Computed values

DFT-r2SCAN gives the O vacancy in monoclinic ZrO2 (fourfold-coordinated O site, +2 charge state) (remark: a lower structure may have been missed; this charge state may not be the stable one) a distance from the vacant site to O (the 4th nearest O) of 2.51 Å. DFT-HSE06 predicts that the O vacancy in baddeleyite-type HfO2 (fourfold-coordinated O site, +2 charge state) (remark: a lower structure may have been missed; this charge state may not be the stable one) has a distance from the vacant site to O (the nearest O) of 2.21 Å, a distance from the vacant site to O (the 2nd nearest O) of 2.28 Å, a distance from the vacant site to Hf (the nearest Hf) of 2.33 Å, a distance from the vacant site to Hf (the 2nd nearest Hf) of 2.35 Å, a distance from the vacant site to Hf (the 3rd nearest Hf) of 2.38 Å and a distance from the vacant site to Hf (the 4th nearest Hf) of 2.41 Å. DFT-HSE06 predicts that the Be vacancy in bromellite (BeO) (in the q = -2 charge state) (remark: a lower structure may have been missed; this charge state may not be the stable one) has a distance from the vacant site to O (the 3 nearest O) of 1.79 Å and a distance from the vacant site to O (the 4th nearest O) of 1.83 Å. DFT-PBEsol gives the In vacancy in bixbyite In2O3 (In position of site symmetry S6, defect charge -3) (remark: a lower structure may have been missed; this charge state may not be the stable one) a distance from the vacant site to O (the 6 nearest O) of 2.44 Å.